DFT results

Compound  Space group  Functional  Calculated electronic band gap [eV]  expt.
Ce1 O6 Pd1 Ra2  Fm$\bar{3}$m  hybrid DFT (HSE06)  3.2  -
AlAs  P42/mnm  hybrid DFT (HSE06)  2.1  AlAs (zinc blende, F-43m): band gap 2.15 eV (300 K, indirect)
Co2 N1 P2 Sr2  C2/m  hybrid DFT (HSE06)  0.0  -
Co1 F6 Pb1 Rb2  C2/m  hybrid DFT (HSE06)  5.0  -
LaIrZn3  Cmcm  DFT (r2SCAN)  0.0  -
LaCrPoO6  P-31c  hybrid DFT (HSE06)  2.1  -
Ag1 K2 Sb1  Cmcm  hybrid DFT (HSE06)  1.7  -
CaMn(SeO4)2  R-3  hybrid DFT (HSE06)  3.9  -